DFT results

| Compound | Space group | experimental value | Method | Calculated least direct gap [eV] | Calculated band gap with spin-orbit coupling [eV] |
|---|---|---|---|---|---|
| CsAu | F-43m | CsAu (CsCl type, Pm-3m): optical gap = 2.6 eV (298 K) | HSE | 3.36 | 3.30 |